Simulation summary

compound; symmetry; system; functional; remark; ω_max(Γ) [cm-1]
Cd2ZrO4; Pbam; on the lattice of Ca2ZrO4; r²SCAN; without LO-TO splitting; 613
BaIn2Ga2; I4/mmm; at 4 GPa; HSE; without LO-TO splitting; 238
GaMn; Pm3̄m; -; r²SCAN; without LO-TO splitting; 210
YCuSn; P63mc; -; r²SCAN; without LO-TO splitting; 195
Cr₃N; P6₃22; -; HSEsol; without LO-TO splitting; 702
NiTiB; Cmcm; -; PET-OMat-S (machine-learned potential); without LO-TO splitting; 868
HfRuNiSi2; I-4m2; -; MACE-MPA-0 (machine-learned potential); without LO-TO splitting; 476
Fe3Al2Sn; P-3m1; -; PET-OMat-S (machine-learned potential); without LO-TO splitting; 311
AlCdAsS; R3m; -; r²SCAN; without LO-TO splitting; 415
InIrY₂; P4/mmm; -; PET-OMAD-S (machine-learned potential); without LO-TO splitting; 178
ZnLaSi; P6̄m2; +3% biaxial strain in the (0001) plane; GGA-PBEsol; without LO-TO splitting; 285
CdYSn2; P4/mmm; -; LDA; without LO-TO splitting; 179
Ge₂BiSbSe₅; R3m; -; LDA; without LO-TO splitting; 218
CoMn₂Ge; F4̄3m; +4.5% shear strain between [110] and [001]; GGA-PBEsol; "doubtful; without LO-TO splitting"; 289
HfSe2; P63mc; -; r2SCAN+rVV10; without LO-TO splitting; 232
PdIn; Pm-3m; +1% biaxial strain in the (111) plane; LDA; without LO-TO splitting; 157
PbSrCl₂I₂; P1̄; -; r2SCAN+rVV10; without LO-TO splitting; 195
Ag₂SiS₃; C2/c; -; PET-OMat-S (machine-learned potential); without LO-TO splitting; 518
Ta2Si; I4/mcm; +2.4% uniaxial strain along [100], other dimensions held; GGA-PBEsol; without LO-TO splitting; 431
SbSeCl; C2/m; -; LDA; without LO-TO splitting; 223
GaZnHfMg; Pmmm; on the lattice of MgTiZnGa; HSE; without LO-TO splitting; 334
RuMo₂; I4/mmm; -; HSEsol; without LO-TO splitting; 299
Al₂CuAgSe₄; I4̄2m; -; r²SCAN; without LO-TO splitting; 385
TaLaBa₂O₆; R3̄; -; r²SCAN; without LO-TO splitting; 785